Task: estimate the HSE06 hybrid DFT result for a V_O+2H defect near the interface of Al$_{2}$O$_{3}$ on GaAs(001) with an Ga-terminated surface (0.1 Å into the amorphous Al2O3 from interface 1, the upper cation-terminated (001) face of GaAs against Al2O3) (remark: one site in one model; one charge is only metastable; this method missed its lab check).
Answer: transition level above valence band of GaAs (0/-1) 1.91 eV